Computed values

Q: What does ωB97X-D3(BJ) give for gaseous Zr(vinyl)(NMe2)3 (name: tris(dimethylamido)(vinyl)zirconium)?
A: The Zr-C distance (center to ligand) is 2.261 Å, the Zr-N distance (center to ligand) is 2.028 Å, the smallest C-Zr-N angle is 107 degrees, the largest C-Zr-N angle is 108 degrees, the smallest N-Zr-N angle is 111 degrees and the largest N-Zr-N angle is 112 degrees.